Computed values

Ge₄Se₃S, 2D sheet / DFT-LDA / energy of mixing from GeSe and GeS as such sheets: 3.666 meV/atom
Ge₄SeS₃, 2D sheet / optB86b-vdW (remark: doubtful: it includes the strain energy of another functional's geometry) / energy of mixing from GeSe and GeS as such sheets: 5.769 meV/atom
Ge₂SeS, 2D sheet / MS2 (remark: doubtful: it includes the strain energy of another functional's geometry) / energy of mixing from GeSe and GeS as such sheets: 7.520 meV/atom